DFT results

We ran GGA-PBEsol on Ba2ZnNAs (space group P21/m) and found that its mean distance from N to its nearest neighbour is 1.919 Å.
We ran HSE on CoSb2-type iridium dinitride and found that its mean distance from N to its nearest neighbour is 1.413 Å.